First-principles data

1. tetragonal yttrium orthovanadate in I4<sub>1</sub>/amd, Br dopant on an O site (Br<sub>O</sub>), on 1 of 24 sublattice sites: DD-PBE0 theoretical E<sub>gap</sub> (HOMO-LUMO) 2.996 eV, net magnetic moment of the simulation cell (spin only) 1 μB, maximum site-projected spin moment 0.904 μB
2. CdPbAs2 in I-42d, neutral Cd vacancy, 32-atom cell: LDA theoretical E<sub>gap</sub> (HOMO-LUMO) 0.000 eV
3. tetragonal Cu<sub>2</sub>ZnGeTe<sub>4</sub> in I-4, Ga dopant on a Cu site (Ga<sub>Cu</sub>) (site 1 of 2), on 1 of 10 sublattice sites: vdW-DF3-opt2 theoretical E<sub>gap</sub> (HOMO-LUMO) 0.000 eV
4. orthorhombic cadmium stannate in Pbam, C dopant on an O site (C<sub>O</sub>) (5-fold site), on 1 of 16 sublattice sites: LDA theoretical E<sub>gap</sub> (HOMO-LUMO) 0.000 eV
5. trigonal Ga<sub>2</sub>Al<sub>4</sub>N<sub>3</sub>P<sub>3</sub> in P3m1, Sn dopant on a P site (Sn<sub>P</sub>) (next to 4 Ga), on 1 of 12 sublattice sites: HSE06 theoretical E<sub>gap</sub> (HOMO-LUMO) 0.000 eV
6. tetragonal titanium disulfide in I4<sub>1</sub>/amd, Nb dopant on a Ti site (Nb<sub>Ti</sub>), on 1 of 8 sublattice sites: PBEsol theoretical E<sub>gap</sub> (HOMO-LUMO) 0.000 eV
7. stannite CZTSe: PBE0 theoretical E<sub>gap</sub> (HOMO-LUMO) 1.222 eV
8. rhombohedral K<sub>2</sub>PbCr<sub>2</sub>O<sub>8</sub> in R-3m, neutral vacancy on the O sublattice (V<sub>O</sub>) (site 2 of 2), 26-atom supercell: DD-r2SCANH theoretical E<sub>gap</sub> (HOMO-LUMO) 2.418 eV, net magnetic moment of the simulation cell (spin only) 2 μB, maximum site-projected spin moment 1.579 μB
9. L12 Pd3Sn in Pm-3m, Mo substituting for Sn, 1 in 8: optB88-vdW (remark: doubtful: the moment doesn't fit the electron count, so bands are partly filled on this k-mesh) theoretical E<sub>gap</sub> (HOMO-LUMO) 0.000 eV
10. CdSnO2 in Pmm2: r2SCAN+rVV10 (remark: doubtful: a label or description may not fit the structure that was computed) theoretical E<sub>gap</sub> (HOMO-LUMO) 0.740 eV
11. monoclinic Ca<sub>5</sub>MnP<sub>4</sub> in Cm: LDA (remark: not the ground state) theoretical E<sub>gap</sub> (HOMO-LUMO) 0.089 eV
12. tetragonal AgHg<sub>2</sub>BSe<sub>4</sub> in I-4, Mg dopant on an Ag site (Mg<sub>Ag</sub>), on 1 of 4 sublattice sites: r2SCAN+D3(BJ) theoretical E<sub>gap</sub> (HOMO-LUMO) 0.000 eV
13. trigonal LiCaGaF<sub>6</sub> in P312, neutral F interstitial (F<sub>i</sub>), 27-atom supercell: HISS theoretical E<sub>gap</sub> (HOMO-LUMO) 5.170 eV, net magnetic moment of the simulation cell (spin only) 1 μB, maximum site-projected spin moment 0.748 μB
14. CsCd4P3 in P4/mmm, neutral P vacancy (4-fold site), 32-atom cell: TM theoretical E<sub>gap</sub> (HOMO-LUMO) 0.000 eV
15. SbVO4 in I41md, neutral V vacancy, 24-atom cell: HSE06 theoretical E<sub>gap</sub> (HOMO-LUMO) 2.179 eV, net magnetic moment of the simulation cell (spin only) 3 μB, maximum site-projected spin moment 0.888 μB
16. orthorhombic YLu<sub>2</sub>TaO<sub>7</sub> in Cmcm, Cd dopant on a Lu site (Cd<sub>Lu</sub>), on 1 of 8 sublattice sites: CAM-B3LYP theoretical E<sub>gap</sub> (HOMO-LUMO) 4.882 eV, net magnetic moment of the simulation cell (spin only) 1 μB, maximum site-projected spin moment 0.797 μB
17. α-vanadium pentoxide, Au dopant on a vanadium site (Au<sub>V</sub>), on 1 of 8 sublattice sites: PBE0 theoretical E<sub>gap</sub> (HOMO-LUMO) 1.667 eV, net magnetic moment of the simulation cell (spin only) 2 μB, maximum site-projected spin moment 1.093 μB
18. triclinic ordered In<sub>0.625</sub>Ga<sub>0.375</sub>Se<sub>0.875</sub>S<sub>0.125</sub> in P1, Cd dopant on a Ga site (Cd<sub>Ga</sub>) (site 2 of 3), on 1 of 6 sublattice sites: LDA theoretical E<sub>gap</sub> (HOMO-LUMO) 0.000 eV
19. monoclinic ScInS<sub>3</sub> in Cc, P dopant on a S site (P<sub>S</sub>) (next to 2 In and 1 Sc), on 1 of 18 sublattice sites: HSE06+D3(BJ) theoretical E<sub>gap</sub> (HOMO-LUMO) 1.160 eV, net magnetic moment of the simulation cell (spin only) 1 μB, maximum site-projected spin moment 0.464 μB
20. chalcopyrite zinc tin arsenide, Ta dopant on a Sn site (Ta<sub>Sn</sub>), on 1 of 8 sublattice sites: HSE06 theoretical E<sub>gap</sub> (HOMO-LUMO) 0.339 eV, net magnetic moment of the simulation cell (spin only) 1 μB, maximum site-projected spin moment 0.595 μB
21. orthorhombic sodium trithiophosphate in Cmc2<sub>1</sub>, neutral P interstitial (P<sub>i</sub>), 32-atom supercell: r2SCAN theoretical E<sub>gap</sub> (HOMO-LUMO) 1.173 eV
22. MgCd2SnO4 in Amm2, neutral Mg-on-Cd antisite, 32-atom cell: LDA theoretical E<sub>gap</sub> (HOMO-LUMO) 0.768 eV
23. monoclinic Cu<sub>2</sub>CdGeSe<sub>3</sub>Te in Cm: LDA (remark: doubtful: the k-points may have missed a band edge, or a crossing of bands) theoretical E<sub>gap</sub> (HOMO-LUMO) 0.048 eV
24. tetragonal silver zinc tin sulfide in I-42m, Cr dopant on an Ag site (Cr<sub>Ag</sub>), 25% Cr doping: r2SCANh (remark: doubtful: the moment doesn't fit the electron count, so bands are partly filled on this k-mesh) theoretical E<sub>gap</sub> (HOMO-LUMO) 0.000 eV, net magnetic moment of the simulation cell (spin only) 4.75 μB, maximum site-projected spin moment 4.050 μB
25. tetragonal Hg<sub>2</sub>ZnTe<sub>3</sub> in I-4m2, Sb dopant on a Te site (Sb<sub>Te</sub>) (next to 4 Hg), on 1 of 15 sublattice sites: PBEsol theoretical E<sub>gap</sub> (HOMO-LUMO) 0.000 eV
26. zircon-type lanthanum vanadate, Ta dopant on a La site (Ta<sub>La</sub>), on 1 of 6 sublattice sites: HSE06 theoretical E<sub>gap</sub> (HOMO-LUMO) 2.327 eV, net magnetic moment of the simulation cell (spin only) 2 μB, maximum site-projected spin moment 0.736 μB
27. rhombohedral Na<sub>3</sub>InCl<sub>6</sub> in R3, neutral Cl interstitial (Cl<sub>i</sub>), 30-atom supercell: LDA theoretical E<sub>gap</sub> (HOMO-LUMO) 0.603 eV
28. triclinic PbSnS<sub>2</sub> in P-1: HSE06 theoretical E<sub>gap</sub> (HOMO-LUMO) 0.193 eV
29. cubic Sr<sub>2</sub>FeTaO<sub>6</sub> in Fm-3m, neutral interstitial H atom (H<sub>i</sub>), 30-atom supercell: MS0 (remark: not the ground state) theoretical E<sub>gap</sub> (HOMO-LUMO) 0.000 eV
30. rhombohedral Tl<sub>2</sub>InTiCl<sub>6</sub> in R-3, I dopant on a Cl site (I<sub>Cl</sub>), on 1 of 18 sublattice sites: HSE06 theoretical E<sub>gap</sub> (HOMO-LUMO) 2.546 eV, net magnetic moment of the simulation cell (spin only) 3 μB, maximum site-projected spin moment 0.873 μB
31. triclinic In<sub>7</sub>As<sub>6</sub>Sb in P1: AM05 theoretical E<sub>gap</sub> (HOMO-LUMO) 0.000 eV
32. monoclinic In<sub>3</sub>PAs<sub>2</sub> in P2<sub>1</sub>: PBEsol+D3 theoretical E<sub>gap</sub> (HOMO-LUMO) 0.029 eV